Computed values

Zr2NiP (space group P2_1/m) | DFT-r2SCAN | high-frequency edge of the phonon DOS 366 1/cm | phonon band center 202 1/cm | Debye temperature from the mean phonon frequency 387 K | width of the widest forbidden frequency range between phonon bands 74 1/cm | vibrational energy at 0 K 37.5 meV/atom | specific heat cv at 298 K 0.336 J/(g K)
SrMgNi(PO4)2 (space group P-1) | r2SCAN+U | high-frequency edge of the phonon DOS 1166 1/cm | highest zone-center longitudinal optical phonon frequency 1165 1/cm | phonon band center 466 1/cm | Debye temperature from the mean phonon frequency 894 K | width of the widest forbidden frequency range between phonon bands 268 1/cm | vibrational energy at 0 K 86.7 meV/atom
BaIBr (space group Pnma) | r2SCAN+rVV10 | high-frequency edge of the phonon DOS 154 1/cm | highest zone-center longitudinal optical phonon frequency 154 1/cm | phonon band center 82 1/cm | Debye temperature from the mean phonon frequency 157 K | width of the widest forbidden frequency range between phonon bands 0 1/cm | vibrational energy at 0 K 15.2 meV/atom
SrCrF4 (space group I4/mcm) | r2SCAN+U | high-frequency edge of the phonon DOS 565 1/cm | highest zone-center longitudinal optical phonon frequency 562 1/cm | phonon band center 244 1/cm | Debye temperature from the mean phonon frequency 469 K | width of the widest forbidden frequency range between phonon bands 44 1/cm | vibrational energy at 0 K 45.4 meV/atom
Hf8C5N3 (space group R-3m) | DFT-r2SCAN | high-frequency edge of the phonon DOS 692 1/cm | phonon band center 348 1/cm | Debye temperature from the mean phonon frequency 668 K | width of the widest forbidden frequency range between phonon bands 198 1/cm | vibrational energy at 0 K 64.7 meV/atom | specific heat cv at 298 K 0.200 J/(g K)
BaGa2Sb2O7 (space group R32) | DFT-r2SCAN | high-frequency edge of the phonon DOS 921 1/cm | highest zone-center longitudinal optical phonon frequency 921 1/cm | phonon band center 323 1/cm | Debye temperature from the mean phonon frequency 620 K | width of the widest forbidden frequency range between phonon bands 192 1/cm | vibrational energy at 0 K 60.1 meV/atom
Zr3Al2 (space group P42/mnm) | DFT-r2SCAN | high-frequency edge of the phonon DOS 393 1/cm | phonon band center 194 1/cm | Debye temperature from the mean phonon frequency 371 K | width of the widest forbidden frequency range between phonon bands 62 1/cm | vibrational energy at 0 K 36.0 meV/atom | specific heat cv at 298 K 0.350 J/(g K)
alpha-BP3N6 | DFT-r2SCAN | high-frequency edge of the phonon DOS 1403 1/cm | highest zone-center longitudinal optical phonon frequency 1403 1/cm | phonon band center 679 1/cm | Debye temperature from the mean phonon frequency 1302 K | width of the widest forbidden frequency range between phonon bands 81 1/cm | vibrational energy at 0 K 126.2 meV/atom
perovskite DyMnO3 | r2SCAN+U | high-frequency edge of the phonon DOS 668 1/cm | highest zone-center longitudinal optical phonon frequency 668 1/cm | phonon band center 336 1/cm | Debye temperature from the mean phonon frequency 645 K | width of the widest forbidden frequency range between phonon bands 0 1/cm | vibrational energy at 0 K 62.5 meV/atom
Sr2CuO2I2 (space group I4/mmm) | r2SCAN+rVV10 | high-frequency edge of the phonon DOS 497 1/cm | highest zone-center longitudinal optical phonon frequency 486 1/cm | phonon band center 187 1/cm | Debye temperature from the mean phonon frequency 358 K | width of the widest forbidden frequency range between phonon bands 0 1/cm | vibrational energy at 0 K 34.7 meV/atom
W2Se3S (space group P-6m2) | r2SCAN+rVV10 | high-frequency edge of the phonon DOS 423 1/cm | phonon band center 212 1/cm | Debye temperature from the mean phonon frequency 407 K | width of the widest forbidden frequency range between phonon bands 9 1/cm | vibrational energy at 0 K 39.5 meV/atom | specific heat cv at 298 K 0.213 J/(g K)
NdNiAl (space group P-62m) | DFT-r2SCAN | high-frequency edge of the phonon DOS 322 1/cm | phonon band center 157 1/cm | Debye temperature from the mean phonon frequency 301 K | width of the widest forbidden frequency range between phonon bands 39 1/cm | vibrational energy at 0 K 29.2 meV/atom | specific heat cv at 298 K 0.308 J/(g K)